Q: What does DFT (PBE) give for PtNiAl<sub>2</sub> (No. 31) (under biaxial strain of +0.5% in the (100) plane)?
A: The electronic density of states near the Fermi level (within about 0.2 eV) is 0.360 states/eV per atom, the strain energy is 0.363 meV atom⁻¹ and the ⟨σ<sub>∥</sub>⟩ (tension positive) is 0.892 GPa.

Q: What does DFT (PBEsol) give for a two-dimensional structure of TaMoSe<sub>4</sub> (in-plane strain: -2.4%, biaxial)?
A: The electronic density of states near the Fermi level (within about 0.2 eV) is 0.661 states/eV per atom, the strain energy is 15.02 meV atom⁻¹ and the mean normal membrane stress (tension positive) is -2.957 N/m.

Task: estimate the DFT (PBE) result for CrW<sub>2</sub>CN<sub>2</sub> (No. 38) (uniaxial ε_[100] = +1%, ε<sub>⊥</sub> = 0).
Answer: electronic density of states near the Fermi level (within about 0.2 eV) 0.515 states/eV per atom, strain energy 2.747 meV atom⁻¹ and uniaxial stress σ (positive in tension) 8.764 GPa

Q: What does DFT (PBE) give for a sheet of MoVS4?
A: The electronic density of states near the Fermi level (within about 0.2 eV) is 0.386 states/eV per atom.

Task: estimate the DFT (LDA) result for PtZn3SiS2 (R-3m).
Answer: electronic density of states near the Fermi level (within about 0.2 eV) 0.485 states/eV per atom

Q: What does DFT (PBE) give for alpha-WC?
A: The electronic density of states near the Fermi level (within about 0.2 eV) is 0.143 states/eV per atom.

Task: estimate the LAK result for W<sub>2</sub>GeSi<sub>3</sub> (No. 38) (remark: doubtful).
Answer: electronic density of states near the Fermi level (within about 0.2 eV) 0.073 states/eV per atom

Q: What does DFT (PBE) give for a two-dimensional structure of WTaTe<sub>4</sub> (in-plane strain: -1.5%, biaxial)?
A: The electronic density of states near the Fermi level (within about 0.2 eV) is 0.251 states/eV per atom and the mean normal membrane stress (tension positive) is -1.878 N/m.

Q: What does RPBE give for Ir<sub>2</sub>B<sub>3</sub> (No. 12) (-1.5% [001] uniaxial strain)?
A: The electronic density of states near the Fermi level (within about 0.2 eV) is 0.299 states/eV per atom.

Task: estimate the DFT (LDA) result for RhAgCuAl (F-43m).
Answer: electronic density of states near the Fermi level (within about 0.2 eV) 0.444 states/eV per atom and Fermi-surface average of v<sub>F</sub> 6.867 10⁵ m/s

Task: estimate the LAK result for W<sub>3</sub>MoCrN<sub>5</sub> (No. 156).
Answer: electronic density of states near the Fermi level (within about 0.2 eV) 0.465 states/eV per atom and spin polarization near E<sub>F</sub> 20.51 %

Task: estimate the DFT (r2SCAN) result for LuAu (No. 221) (fixed MgAu cell).
Answer: electronic density of states near the Fermi level (within about 0.2 eV) 0.436 states/eV per atom and Fermi-surface average of v<sub>F</sub> 7.925 10⁵ m/s

Q: What does DFT (PBEsol) give for Zr<sub>2</sub>Co<sub>2</sub>In (No. 127) (uniaxial ε_[100] = +3%, ε<sub>⊥</sub> = 0) (remark: doubtful: the k-mesh, or the interpolation on it, may be too coarse)?
A: The electronic density of states near the Fermi level (within about 0.2 eV) is 0.925 states/eV per atom.

Task: estimate the DFT (r2SCAN) result for TiNiGe2 (Pmn21).
Answer: electronic density of states near the Fermi level (within about 0.2 eV) 0.434 states/eV per atom

Q: What does optB88-vdW give for CuGe (No. 191)?
A: The electronic density of states near the Fermi level (within about 0.2 eV) is 0.420 states/eV per atom.

Q: What does DFT (PBE) give for Hf<sub>5</sub>C<sub>2</sub>N<sub>3</sub> (No. 166) ((0001) biaxial strain, ε<sub>∥</sub> = +2.4%, ε<sub>⊥</sub> = 0)?
A: The electronic density of states near the Fermi level (within about 0.2 eV) is 0.236 states/eV per atom, the strain energy is 25.54 meV atom⁻¹ and the ⟨σ<sub>∥</sub>⟩ (tension positive) is 13.54 GPa.

Task: estimate the rSCAN result for AuIn (No. 123).
Answer: electronic density of states near the Fermi level (within about 0.2 eV) 0.262 states/eV per atom and Fermi-surface average of v<sub>F</sub> 13.61 10⁵ m/s

Q: What does DFT (PBE) give for Sr<sub>2</sub>HfTaO<sub>6</sub> (No. 123)?
A: The electronic density of states near the Fermi level (within about 0.2 eV) is 0.210 states/eV per atom.

Q: What does DFT (PBEsol) give for Ni<sub>4</sub>ZnO<sub>5</sub> (No. 71) (under biaxial strain of -0.75% in the (001) plane)?
A: The electronic density of states near the Fermi level (within about 0.2 eV) is 0.655 states/eV per atom, the spin polarization near E<sub>F</sub> is -18.98 %, the largest single-site spin moment (m<sub>max</sub>) is 1.334 μ_B, the strain energy is 0.363 meV atom⁻¹ and the ⟨σ<sub>∥</sub>⟩ (tension positive) is -0.734 GPa.

Q: What does DFT (r2SCAN) give for InAlAs<sub>2</sub> (No. 164)?
A: The electronic density of states near the Fermi level (within about 0.2 eV) is 0.323 states/eV per atom and the Fermi-surface average of v<sub>F</sub> is 6.137 10⁵ m/s.

Q: What does WC give for WZrSeTe3 (P3m1) (-2.25% uniaxial strain along [1-100], other dimensions held)?
A: The electronic density of states near the Fermi level (within about 0.2 eV) is 0.387 states/eV per atom.

Task: estimate the DFT (LDA) result for W3Mo5 (Cmm2) (+3.6% uniaxial strain along [100]).
Answer: electronic density of states near the Fermi level (within about 0.2 eV) 0.650 states/eV per atom

Q: What does DFT (r2SCAN) give for hexagonal close-packed Pd?
A: The electronic density of states near the Fermi level (within about 0.2 eV) is 2.276 states/eV per atom.

Q: What does PBE+D3(BJ) give for TaMoAs<sub>2</sub>I<sub>2</sub> (No. 8) (remark: doubtful)?
A: The electronic density of states near the Fermi level (within about 0.2 eV) is 0.384 states/eV per atom.

Q: What does DFT (LDA) give for HgAg3 (Pm-3m) (on the lattice of HgTi3)?
A: The electronic density of states near the Fermi level (within about 0.2 eV) is 0.247 states/eV per atom, the Fermi-surface average of v<sub>F</sub> is 13.37 10⁵ m/s, the shear modulus (VRH average) is 36.09 GPa, the VRH-averaged elastic modulus E is 100.5 GPa, the elastic stiffness constant C<sub>11</sub> is 179.8 GPa and the elastic stiffness constant C<sub>12</sub> is 143.0 GPa.

Q: What does AM05 give for BaCaAl<sub>8</sub> (No. 12) (remark: doubtful)?
A: The electronic density of states near the Fermi level (within about 0.2 eV) is 0.298 states/eV per atom.

Q: What does BLYP give for NbTi<sub>2</sub>VSi<sub>4</sub> (No. 47)?
A: The electronic density of states near the Fermi level (within about 0.2 eV) is 0.562 states/eV per atom.

Task: estimate the PBE+D2 result for ScNiO<sub>3</sub> (No. 99) (at a pressure of 3 GPa).
Answer: electronic density of states near the Fermi level (within about 0.2 eV) 0.280 states/eV per atom

Q: What does WC give for HfNbSi<sub>4</sub> (No. 38)?
A: The electronic density of states near the Fermi level (within about 0.2 eV) is 0.467 states/eV per atom.

Q: What does DFT (PBEsol) give for FeCoB<sub>2</sub> (No. 31)?
A: The electronic density of states near the Fermi level (within about 0.2 eV) is 0.612 states/eV per atom, the spin polarization near E<sub>F</sub> is -66.64 % and the largest single-site spin moment (m<sub>max</sub>) is 1.233 μ_B.

Q: What does DFT (LDA) give for Ag<sub>2</sub>CoGeO<sub>4</sub> (No. 164)?
A: The electronic density of states near the Fermi level (within about 0.2 eV) is 0.307 states/eV per atom.

Task: estimate the DFT (PBEsol) result for PtAu (No. 221).
Answer: electronic density of states near the Fermi level (within about 0.2 eV) 0.726 states/eV per atom and Fermi-surface average of v<sub>F</sub> 4.597 10⁵ m/s